* CuNdS2 (P21/c, no. 14): the study of doping limits (r2SCAN, against HSE06's band edges) n-type pinning energy below the CBM 0.91 eV, p-type Fermi level limit above Ev -0.15 eV
* covellite copper(II) sulfide, (10-10) slab: DFT-r2SCAN surface energy σ 0.47 J m-2